## Si2ON2 (space group Cmc21), interstitial Ru
HSE06 results
remark: a lower state may be missing; less sure for a partly filled d or f shell; a charge may not be stable; the carriers may be the host's own; the host's gap may be too narrow; this method missed its lab check
(-3/-2) CTL below the CBM: 0.11 eV

## interstitial O2 in amorphous In-Zn-O (In:Zn = 1:3), at a site beside a void where it rests at charge 0 as a triplet O2 molecule, with O bonded to Zn at 2.45 Å, In at 2.46 Å, and O bonded to Zn at 2.34 Å
DD-PBE0 results
remark: a learned potential made the glass; not checked against measurements, and a related check on crystals missed; one site in one model
(-2/-1) CTL below the CBM: 0.60 eV

## an interstitial O2 molecule in amorphous In-Ga-Zn oxide (In:Ga:Zn = 2:1:2), at a site beside a void where it rests at charge 0 as a triplet O2 molecule, with O bonded to no metal, and O bonded to no metal
r2SCAN results
remark: a learned potential made the glass; not checked against measurements, and a related check on crystals missed; one site in one model
(-2/-1) CTL below the CBM: 0.76 eV

## a-In-Mg-O (In:Mg = 5:1) containing an H_i defect, realization no. 5 of the 145-atom cell
r2SCAN results
remark: a learned potential made the glass; not checked against measurements; the RPA puts such levels lower in energy
conduction band minimum minus the (+1/-1) transition level from the lowest formation energy over sites in each charge state (only the hydride included for -1): -1.30 eV

## a-In-Ge-O (In:Ge = 5:1) containing an H_i defect, realization no. 2 of the 155-atom cell
DD-PBE0 results
remark: a learned potential made the glass; not checked against measurements; corrected for the glass's own relaxation
conduction band minimum minus the (+1/-1) transition level from the lowest formation energy over sites in each charge state (only the hydride included for -1): -1.18 eV
thermodynamic (+1/-1) level measured downwards from the conduction band minimum, with the site optimized separately for each charge state: -0.62 eV

## oxygen vacancy in amorphous gallium–zinc oxide (Ga:Zn atomic ratio 2:1), averaged over sites
r2SCAN results
remark: a learned potential made the glass; not checked against measurements; the RPA puts such levels lower in energy
Ec − E(+2/0), both charge states taken after any downhill hop: 0.06 eV

## a-In-Ga-O (In:Ga = 2:1) containing an O_i defect, where the defect of charge 0 is a peroxide species, first O coordinated to Ga at 1.92 Å and In at 2.18 Å, second to In at 2.15 and 2.26 Å
r2SCAN results
remark: a learned potential made the glass; not checked against measurements, and a related check on crystals missed; the RPA puts such levels lower in energy; one site in one model
(-2/0) CTL below the CBM: 0.67 eV

## a-Ga-Zn-O (Ga:Zn = 1:2) containing an O_i defect, averaged over sites
HSE06 (relaxed in HSE06) results
remark: a learned potential made the glass; not checked against measurements, and a related check on crystals missed
(-1/0) CTL below the CBM: 1.02 eV
(-2/-1) CTL below the CBM: 1.69 eV
(-2/0) CTL above the VBM: 1.44 eV
(-1/0) CTL above the VBM: 1.77 eV
(-2/-1) CTL above the VBM: 1.10 eV

## a-In-Ti-O (In:Ti = 5:1) containing an H_i defect, averaged over sites
HSE06 results
remark: a learned potential made the glass; not checked against measurements; the RPA puts such levels lower in energy; single trapped electrons weren't searched, and may be lower in hybrids; some of its traps are shallow in r2SCAN, and may ionise in a larger cell
(-1/+1) CTL below the CBM: -0.59 eV
Ec − E(+1/-1), both charge states taken after any downhill hop: -0.60 eV

## interstitial H in amorphous In-Si oxide (In:Si = 14:1), mean over sites
DD-PBE0 results
remark: a learned potential made the glass; not checked against measurements; some of its traps are shallow in r2SCAN, and may ionise in a larger cell
(-1/+1) CTL below the CBM: -0.92 eV
Ec − E(+1/-1), both charge states taken after any downhill hop: -0.92 eV

## interstitial O2 in amorphous Ga-Zn-O (Ga:Zn = 5:1), at the edge of a void, where it stays an S = 1 O2 molecule at net charge 0, neither O attached to a metal atom
HSE06 results
remark: a learned potential made the glass; not checked against measurements, and a related check on crystals missed; one site in one model
(-2/0) CTL below the CBM: 1.19 eV
(-1/0) CTL below the CBM: 1.53 eV

## O on B's site beside O on N's site in free-standing monolayer h-BN
rev-vdW-DF2 results
remark: the same atoms are lower as another defect; the conduction band edge is a weakly bound state; such values missed their lab check
(0/+1) CTL below the CBM: 4.84 eV
(-1/0) CTL below the CBM: 0.53 eV